Compound & Functional & Remark & Result \\
\hline
Rh(001)–Sn-terminated CaSnO₃(010) interface & r2SCAN+rVV10 & - & interfacial distance 1.96 Å \\
HgI₂(001)/InI(010) & r2SCAN+rVV10 with HSE06 band edges & - & VBM of HgI₂ relative to InI -1.54 eV; CBM of HgI₂ relative to InI -1.18 eV \\
TiAl(101)–baddeleyite-structured HfO₂(001) interface & r2SCAN+rVV10 & - & interfacial distance 1.41 Å \\
amorphous Ge₀.₉Sm₀.₁O₁.₉₅ on GaN & r²SCAN & a learned potential made the glass & density of the dielectric 3.948 g/cm^3; relative permittivity of the insulating film at optical frequencies 2.690 \\